Computed values

r²SCAN, static, by perturbation theory gives As16S17 (P1) a max. static d_eff (all polarizations parallel) of 21.94 pm/V and a powder-averaged static SHG coefficient of 10.25 pm/V. r2SCAN predicts that Ag2ZnSnTeS3 (Cm) has a lattice thermal conductivity along the a axis at 300 K from the Boltzmann transport equation with r2SCAN of 0.93 W/(m K), a κ_lat,b (300 K, BTE, r2SCAN) of 1.12 W/(m K), a κ_L,c(300 K) from DFT (r2SCAN) + phonon BTE of 0.80 W/(m K), a κ-weighted median phonon MFP (r2SCAN, BTE, 300 K) of 7.9 nm, a r2SCAN-BTE orientationally averaged lattice thermal conductivity at 300 K in the isotopically pure limit of 0.92 W/(m K) and a four-phonon contribution to the total scattering rate of heat-carrying phonons at 300 K (r2SCAN) of 28.7 %.